Calculated properties

1. Dy2O2Te (I4/mmm): DFT-HSE06 (remark: 4f levels left out) computed smallest direct gap 2.96 eV
2. Sn3Te4 (Cmmm), temperature: 300: Boltzmann equation in r2SCAN mean phonon Γ/ω (r2SCAN, 300 K) 5.7 %, relative coherence contribution to the lattice thermal conductivity at 300 K (BTE, r2SCAN) 20.00 %
3. CdAg2GeTe4 (I-4), temperature: 300, grain: 20, mass of: Ag, mass: 63.5: Boltzmann equation in r2SCAN+rVV10, with Ag's mass set to 63.5 orientationally averaged lattice thermal conductivity κ_lat with boundary scattering in 20 nm grains and the mass of one element changed (r²SCAN-BTE, T = 300 K) 0.53 W/mK
4. Sn2Te3 (Pnma): HSEsol ΔHf -0.17 eV atom⁻¹
5. GaPr4Se3 (Pm-3m): DFT-r2SCAN modulus of rigidity (G) 42 GPa, Young's modulus E 106 GPa
6. (01-11)-oriented Sr2CN2F2 surface (P-3m1): DFT-r2SCAN surface energy 0.41 J/m2
7. TlTeI3 (P21/c), temperature: 300: Boltzmann equation in r2SCAN+rVV10 ⟨Γ/ω⟩ (phonon BTE, r2SCAN, 300 K) 10.87 %
8. Ag2SiTe2Se (Cmc21): r2SCAN+rVV10 volume 27.9 Å³/atom
9. In3Hg2Ag3Te8 (P-4): DFT-r2SCAN r2SCAN electron-phonon coupling constant λ at a doping of 0.05 holes per atom 0.161, logarithmic average phonon frequency ω_log at 0.05 holes per atom in r2SCAN 5.2 meV, anisotropic Tc at a doping of 0.05 holes per atom (r2SCAN) 0.0 K, SC transition temperature (r2SCAN, hole-doped, 0.05 h⁺/atom) 0.0 K
10. AlY2LiO (P4/mmm): Boltzmann equation in r2SCAN relative coherence contribution to the lattice thermal conductivity at 300 K (BTE, r2SCAN) 0.98 %, ⟨Γ/ω⟩ (phonon BTE, r2SCAN, 300 K) 1.90 %
11. Cu2Y2Se (R-3m): r2SCAN+D4 theoretical density 6.11 g/cm³, formation energy ΔEcp relative to the most competing phases 24 meV per atom, DOS at the Fermi level 0.56 per eV per atom
12. In2Ti2O7 (C2/m): DFT-r2SCAN modulus of rigidity (G) 46 GPa, Young's modulus E 124 GPa
13. Na2UTeO7 (Ama2): DFT-r2SCAN modulus of rigidity (G) 49 GPa, Young's modulus E 123 GPa
14. Mg2BaLi2Ge2 (R-3m): rev-vdW-DF2 net spin moment 0.00 μ_B/atom
15. Ca2ZrTiGe2O10 (P-1): Boltzmann equation in r2SCAN relative coherence contribution to the lattice thermal conductivity at 300 K (BTE, r2SCAN) 19.19 %, κL,max/κL,min at 300 K (r2SCAN, BTE) 1.51, smallest principal value of the lattice thermal conductivity tensor at 300 K from the Boltzmann transport equation with r²SCAN 2.48 W/mK, mean phonon Γ/ω (r2SCAN, 300 K) 3.2 %, orientation-averaged phonon thermal conductivity at 300 K from r²SCAN Boltzmann transport calculations 3.20 W/mK
16. B-Nb2O5 (C2/c): DFT-r2SCAN bulk elastic modulus 122 GPa